{"formula": "anticotunnite dilithium oxide", "case": "+3% biaxial strain parallel to (100)", "xc": "r2SCAN", "hole conductivity effective mass (directional harmonic mean) [m_0]": 1.577}
{"formula": "Na1 O7 S2 Ta1", "sg": "Cmcm", "xc": "rev-vdW-DF2", "remark": "doubtful", "electron effective mass m* [m_0]": 2.46}